Computed values

DD-RSH-CAM run on h-boron nitride (P6₃/mmc), Auᵢ defect finished: nearest-neighbor Au-N distance (charge state +1) = 2.13 Å, nearest-neighbor Au-B distance (charge state 0) = 2.13 Å, nearest-neighbor Au-B distance (charge state -1) = 2.06 Å